Calculated properties

| Crystal | Space group | Functional | Result | experiment |
|---|---|---|---|---|
| Rh2FeGa | Fm-3m | r²SCAN | nearest neighbours (Rh–Fe) 2.59 Å; nearest neighbours (Rh–Ga) 2.59 Å | - |
| Sr2Ga2Ge3 | Cmcm | r²SCAN | interband ε2 (0.5 eV) 65; interband ε2 (0.75 eV) 52; interband ε2 (1 eV) 38; interband ε2 (1.25 eV) 30; interband ε2 (1.5 eV) 24; interband ε2 (2 eV) 20 | - |
| MgIrAgZn | F-43m | r²SCAN | states at Fermi level with spin-orbit coupling 0.34 per eV per atom | - |
| Co8Ni3 | C2/m | r²SCAN | elastic constant (C11) 364 GPa; elastic constant (C12) 183 GPa; elastic constant (C13) 113 GPa; elastic constant (C22) 289 GPa; elastic constant (C23) 184 GPa; elastic constant (C33) 366 GPa | - |
| P4S3 | Pnma | r2SCAN+rVV10 | shear modulus 6.0 GPa; Young's modulus 15.2 GPa; Poisson ratio 0.26; density 2.15 g/cm³; hydrostatic bulk modulus 10.7 GPa; universal anisotropy index 0.74 | P4S3 (phase not stated): density = 2.03 g/cm³ (290 K, orthorhombic); P4S3 (α, Pnma): bulk modulus = 5.9 GPa (298 K, isothermal) |
| Sc6RuIn2 | P-62m | r²SCAN | unscreened plasma energy of free electrons 2.44 eV; least unscreened plasma energy over polarisations 1.52 eV; lowest plasmon 12.89 eV; plasmonic quality −ε1/ε2 at 633 nm 0.01; sunlight absorbed by an opaque piece 48 %; daylight through a 10 nm film 37 % | - |
| TiSnO4 | I-4m2 | GW (G₀W₀@r2SCAN) | computed least direct gap 4.58 eV; quasiparticle weight at valence top 0.73; quasiparticle weight at conduction bottom 0.73; computed band gap with spin-orbit coupling 4.23 eV; computed least direct gap with spin-orbit coupling 4.58 eV | - |
| ZnIn2Cl2F2 | C2/m | HSE06 | computed least direct gap 2.18 eV; computed band gap with spin-orbit coupling 2.07 eV | - |
| Rb8Bi2Se | Immm | r2SCAN+rVV10 | computed least direct gap 0.50 eV; computed band gap with spin-orbit coupling 0.14 eV | - |
| NbVO4 | P21/c | r2SCAN+U shifted to the HSE06 gap | computed onset above band gap 0.05 eV; onset of direct absorption at 10 per μm 2.76 eV; direct absorption at 589 nm 0.00 per μm; efficiency of an ideal solar cell 0.5 μm thick by direct absorption 11.5 % | - |
| ZnAl4 | I4/m | r²SCAN | absorption of a small sphere in water (400 to 700 nm) 3.3 μm²/μm³; absorption of a small sphere in water (700 to 1350 nm) 1.1 μm²/μm³ | - |
| ordered ScSb0.5P0.5 | R-3m | r²SCAN | unscreened plasma energy of free electrons 2.99 eV; least unscreened plasma energy over polarisations 2.62 eV; lowest plasmon 16.55 eV; sunlight absorbed by an opaque piece 57 %; daylight through a 10 nm film 34 %; width of hyperbolic range 0.00 eV | - |